Simulation summary

Within DFT (r2SCAN), Mg5SSe4 (Immm, orthorhombic) (under 2 GPa) is found to have a lowest zone-centre optic mode frequency (negative when imaginary) of 101.3 cm-1, a mean phonon thermal conductivity κph at a temperature of 300 K of 7.755 W/(m K) and a mean κ_lat of the monoisotopic crystal at T = 300 K of 7.914 W/(m K).